DFT results

CeCuAsN [P4/nmm] by DFT-r2SCAN → density 7.25 g cm⁻³, decomposition energy (negative if stable) -22 meV atom⁻¹, cohesive energy of the solid 4.91 eV per atom, D(E_F) 0.45 per eV per atom